Calculated properties

Task: estimate the PET-MAD-S 1.6 (machine-learned potential) result for ordered Mg0.5Hg0.5Te (space group No. 156).
Answer: formation energy -0.64 eV per atom

Task: estimate the r2SCAN result for BaAg2Br8 (space group I422) (+1% uniaxial strain along [110]) (remark: doubtful: it relaxed to a cell whose proportions differ from the given one's by over 8%).
Answer: lowest q = 0 optical phonon frequency ν_opt (minus sign if imaginary) 31.32 cm^-1